Simulation summary

DFT (PBEsol) predicts that CaGe₄O₉ [C2] (-0.5% isotropic strain within the (010) plane) (remark: doubtful) has a hole conductivity effective mass (directional harmonic mean) of 4.962 m_e.
SevenNet-l3i5+D3(BJ) (machine-learned potential) gives MgCd4Te5 [R3m] (remark: without LO-TO splitting) a maximum zone-center phonon frequency (no LO-TO splitting) of 255 1/cm.